compound, space group, method, remark, result
lanthanum rhodium palladium germanide (La2Rh3PdGe4), P-4m2, DFT-r2SCAN, -, occupation n_5d per La atom 2.1; occupied La 5d band center relative to the Fermi level -2.63 eV; occupation n_4f per La atom 0.2; occupied La 4f band center relative to the Fermi level -1.88 eV; occupation n_4d per Rh atom 8.4; occupied Rh 4d band center relative to the Fermi level -2.66 eV
calcium uranium molybdenum oxide (CaUMo4O16), P2/c, DFT-r2SCAN, -, elastic modulus c44 55.2 GPa; elastic modulus c55 31.0 GPa; elastic modulus c66 14.0 GPa; elastic modulus c15 -0.2 GPa; elastic modulus c25 -2.3 GPa; elastic modulus c35 5.5 GPa
Cu6TeSe2, C2/c, DFT-r2SCAN, -, formation energy -0.04 eV atom⁻¹
La-Y-Mg-Ag compound LaYMgAg, F-43m, DFT-r2SCAN, -, interband part of Im ε(ω) at a photon energy of 0.5 eV 72; interband part of Im ε(ω) at a photon energy of 0.75 eV 37; interband part of Im ε(ω) at a photon energy of 1 eV 26; interband part of Im ε(ω) at a photon energy of 1.25 eV 23; interband part of Im ε(ω) at a photon energy of 1.5 eV 18; interband part of Im ε(ω) at a photon energy of 2 eV 9.7
RbAg2PS4, I-42m, DFT-HSE06, -, theoretical min. direct gap 2.90 eV; theoretical E_gap with SO coupling 2.29 eV
CaIn4Se7, Pmn21, r2SCAN+rVV10, -, NN In–Se separation 2.56 Å; NN Ca–Se separation 2.88 Å
ScNi2Sb2, P4/nmm, DFT-r2SCAN, -, PDOS(E_F) of scandium 3d orbitals per eV per atom of Sc 0.55; PDOS(E_F) of nickel 3d orbitals per eV per atom of Ni 0.50; PDOS(E_F) of antimony 5s orbitals per eV per atom of Sb 0.050; PDOS(E_F) of antimony 5p orbitals per eV per atom of Sb 0.29
magnesium antimonide (Mg2Sb), P4/nmm, DFT-r2SCAN, -, average Bader volume of Mg 8.8 Å3; average Bader volume of Sb 54.3 Å3
Sc-Ni-Rh-In compound Sc4Ni2RhIn, R-3m, DFT-r2SCAN, "metallic, and in good metals electrons carry most of the heat", "B/G 2.43; speed of longitudinal sound waves 5.22 km/s; shear wave velocity 2.69 km/s; average sound speed v_avg 3.01 km/s; Debye temperature T_D 344 K; κ_L,min 0.87 W/m·K"
thallium chromium tin sulfide (Tl2Cr2SnS6), P-31m, DFT-r2SCAN, -, effective mass of electrons 0.51 m_e
ZrTi4Co5, P4/mmm, DFT-r2SCAN, -, atomic volume 13.9 Å^3/atom
bismuth copper tin telluride (BiCuSnTe3), P2_1/m, r2SCAN+rVV10, -, PDOS(E_F) of tellurium 5p orbitals per eV per atom of Te 0.16
RuOF2, P21/c, DFT-r2SCAN, -, hole eff. mass (b direction) 3.6 m_e; effective hole mass m_h along the reciprocal axis a* 7.9 m_e; effective hole mass along the crystallographic c axis 14 m_e
calcium manganese chromium oxide (Ca2MnCrO6), P-1, DFT-HSE06, -, max abs(m) in Mn atomic spheres 2.60 Bohr magnetons; max abs(m) in Cr atomic spheres 1.67 Bohr magnetons
calcium zinc bismuth nitride (Ca2ZnBiN), P4/mmm, DFT-r2SCAN, -, interband part of Im ε(ω) at a photon energy of 3 eV 12; interband part of Im ε(ω) at a photon energy of 5 eV 8.0
strontium aluminum sulfide (SrAl2S4), Cccm, DFT-r2SCAN, -, occupation n_3p per Al atom 1.6; occupation n_3p per S atom 4.9; mean energy of the filled sulfur 3p states measured from the valence band edge -1.67 eV